First-principles data

Compound & Symmetry & Case & Theory & Remark & Result \\
\hline
YSb2 & P4/nmm & - & DFT (PBEsol) & - & density 6.898 g/cm³; mean distance to the nearest neighbour 3.087 Å; lattice constant a 4.182 Å; lattice constant c 9.152 Å; mean distance from the Y site to its 9 nearest neighbours 3.183 Å \\
Nb$_{6}$MnMg & Pm$\bar{3}$ & - & r2SCAN meta-GGA & doubtful & density of states within about 0.2 eV of the Fermi level 0.712 states/eV per atom \\
ScMnRuGe$_{2}$ & I$\bar{4}$m2 & - & r2SCAN+SOC & - & magnetic moment 0.6 μB per atom \\
Ba$_{3}$MoO$_{6}$ & C2/m & shear strain of +2.25% between the [100] and [010] directions & HSE06 hybrid DFT & - & mean distance to the nearest neighbour 2.133 Å; shortest distance from Mo to its first shell of neighbours 1.916 Å; longest distance from Mo to its first shell of neighbours 1.926 Å \\